According to rev-vdW-DF2, Sn2BiNbO6 in R3, #146 (+4.5% uniaxial deformation along [11-20]) has an orientationally averaged effective hole mass (harmonic average) of 0.719 m_0, an energy difference ΔE with respect to the unstrained lattice of 11.14 meV per atom and a uniaxial stress (+ tensile, − compressive) of 4.493 GPa.

According to DFT-LDA, bromoform (CHBr3) in P63 (at 8 GPa) (remark: doubtful) has an orientationally averaged effective hole mass (harmonic average) of 1.345 m_0.

According to DFT (PBEsol), scheelite SrWO4 in I41/a (-3% uniaxial strain along [110]) (remark: doubtful) has an orientationally averaged effective hole mass (harmonic average) of 2.186 m_0.

According to LAK, Li2Ti7Nb6O30 in P3 (-4.5% uniaxial strain along [1-100], other dimensions held) has an orientationally averaged effective hole mass (harmonic average) of 2.769 m_0.

According to vdW-DF2, C10H4Cl2N4S4 in P21/c, #14 (remark: doubtful) has an orientationally averaged effective hole mass (harmonic average) of 1.331 m_0.

According to vdW-DF3-opt1, SrS3 in Aea2, #41 (+2.4% (001) biaxial strain) has an orientationally averaged effective hole mass (harmonic average) of 0.738 m_0.

At the DFT (r2SCAN) level, ZnAl3AsSe4 in P1 shows an orientationally averaged effective hole mass (harmonic average) of 0.473 m_0.

At the DFT (r2SCAN) level, TiSiC2 in P63mc (+1.5% uniaxial strain along [11-20]) shows an orientationally averaged effective hole mass (harmonic average) of 1.498 m_0, an energy difference ΔE with respect to the unstrained lattice of 2.395 meV per atom and a uniaxial stress (+ tensile, − compressive) of 4.379 GPa.

According to DFT (PBEsol), B2PAs in R3m, #160 (-2.4% (10-10) biaxial strain) has an orientationally averaged effective hole mass (harmonic average) of 0.251 m_0, an energy difference ΔE with respect to the unstrained lattice of 18.82 meV per atom and an average in-plane stress (σ_xx + σ_yy)/2 (tensile > 0) of -10.30 GPa.

According to AK13, Li2MnSiSe4 in I-42m (remark: doubtful) has an orientationally averaged effective hole mass (harmonic average) of 2.196 m_0.

At the optB88-vdW level, Ga2Te5 in I4/m, #87 (strained +3.38% in shear between [001] and [100]) (remark: doubtful) shows an orientationally averaged effective hole mass (harmonic average) of 0.467 m_0.

At the BEEF-vdW level, Cd3Zn4Te7 in Cm, #8 shows an orientationally averaged effective hole mass (harmonic average) of 0.187 m_0.

At the r2SCAN+D3(BJ) level, AsOFCl2 in P21/c, #14 (remark: doubtful) shows an orientationally averaged effective hole mass (harmonic average) of 5.865 m_0.

At the DFT (PBEsol) level, Na2HgGeS4 in I-42m, #121 shows an orientationally averaged effective hole mass (harmonic average) of 1.434 m_0, a polycrystalline shear modulus in the Voigt-Reuss-Hill approximation of 5.69 GPa, a VRH Young's modulus of 16.27 GPa, a second-order elastic constant C11 of 46.42 GPa and a second-order elastic constant C12 of 38.95 GPa.

According to OFR2, Li5PTe in P4/mmm (on the lattice of Li5PSe) has an orientationally averaged effective hole mass (harmonic average) of 0.466 m_0.

According to GAM, MgCd2ZnSe4 in P-42m, #111 has an orientationally averaged effective hole mass (harmonic average) of 0.280 m_0, a polycrystalline shear modulus in the Voigt-Reuss-Hill approximation of 17.91 GPa, a VRH Young's modulus of 46.90 GPa, a second-order elastic constant C11 of 56.02 GPa and a second-order elastic constant C12 of 33.59 GPa.

At the DFT (r2SCAN) level, Hg2Cd3S3Se2 in R3m, #160 shows an orientationally averaged effective hole mass (harmonic average) of 0.143 m_0.

According to rVV10, SnAt2 in R-3m, #166 (at the lattice parameters of PbAt2) has an orientationally averaged effective hole mass (harmonic average) of 0.418 m_0.

According to PBEsol+D3(BJ), RbCaH3 in Pm-3m (+0.8% biaxial strain in the (001) plane) (remark: doubtful) has an orientationally averaged effective hole mass (harmonic average) of 1.168 m_0.

According to DFT-LDA, palmierite-type Sr3V2O8 (+1.5% (0001) biaxial strain) (remark: doubtful) has an orientationally averaged effective hole mass (harmonic average) of 2.117 m_0.

At the DFT (PBEsol) level, LiNbRuGe in F-43m shows an orientationally averaged effective hole mass (harmonic average) of 0.588 m_0, a polycrystalline shear modulus in the Voigt-Reuss-Hill approximation of 84.17 GPa, a VRH Young's modulus of 219.0 GPa, a second-order elastic constant C11 of 249.7 GPa and a second-order elastic constant C12 of 149.9 GPa.

At the DFT (r2SCAN) level, Cu2Bi2ZrO4SeS in Cmcm (remark: doubtful) shows an orientationally averaged effective hole mass (harmonic average) of 0.800 m_0.

At the DFT (r2SCAN) level, K2InYI6 in R3, #146 shows an orientationally averaged effective hole mass (harmonic average) of 1.166 m_0.

At the r2SCAN+rVV10 level, CaAt2 in P-3m1 (+2% biaxial strain in the (0001) plane) shows an orientationally averaged effective hole mass (harmonic average) of 0.521 m_0, an energy difference ΔE with respect to the unstrained lattice of 3.103 meV per atom and an average in-plane stress (σ_xx + σ_yy)/2 (tensile > 0) of 0.618 GPa.

According to DFT (PBEsol), Cs2CaZn2S4 in C2/m has an orientationally averaged effective hole mass (harmonic average) of 0.759 m_0, a polycrystalline shear modulus in the Voigt-Reuss-Hill approximation of 19.87 GPa, a VRH Young's modulus of 49.50 GPa, a VRH Poisson's ratio of 0.245 and a polycrystalline P-wave velocity of 3.804 km/s.

According to DFT (PBEsol), InSn2TaO6 in Fm-3m, #225 has an orientationally averaged effective hole mass (harmonic average) of 0.430 m_0 and a median energy of optical excitations of 5.011 eV.

At the DFT (r2SCAN) level, LiSb3O8 in P21/c (remark: doubtful) shows an orientationally averaged effective hole mass (harmonic average) of 2.381 m_0.

At the revTPSS level, InGaMgO4 in R3m, #160 (biaxially strained by +1.6% in the (0001) plane, cell otherwise fixed) (remark: doubtful) shows an orientationally averaged effective hole mass (harmonic average) of 2.897 m_0.

According to optB86b-vdW, Sn2H7N3O2 in P-1, #2 (remark: doubtful) has an orientationally averaged effective hole mass (harmonic average) of 1.596 m_0.

According to rVV10, C2H6N10O2 in P-1, #2 (+2% (001) biaxial strain) (remark: doubtful) has an orientationally averaged effective hole mass (harmonic average) of 4.432 m_0.

At the BLYP+D3 level, Mg2SnZnO4 in P2/m, #10 (pressure: 4 GPa) (remark: doubtful) shows an orientationally averaged effective hole mass (harmonic average) of 0.889 m_0.

According to MS-PBEl, chalcopyrite CuBSe2 (pressure: 6 GPa) has an orientationally averaged effective hole mass (harmonic average) of 0.420 m_0.